Computed values

Pb4SnSe3Te2 [R3m] (+1.5% biaxial strain in the (11-20) plane, other dimensions held) was studied in r²SCAN, where its mean nearest-neighbour (NN) spacing equals 3.012 Å.